DFT results

* α′-Ag3In in Pm-3m, at 5 GPa: DFT (PBEsol) (remark: without LO-TO splitting) highest optical phonon frequency at Γ 176 1/cm
* TaWMo₂Se₈ in Pmm2, +3% (010) biaxial strain: PBE+D3(BJ) (remark: doubtful) density of electronic states g(E) within roughly 0.4 eV on either side of the Fermi level 0.259 states/eV per atom
* FePtNi₂ in Cmmm: RPBE net magnetization 1.12 μB/atom
* Cu₆Ir₃Pt in P-6m2: PW91 density of electronic states g(E) within roughly 0.2 eV on either side of the Fermi level 0.924 states/eV per atom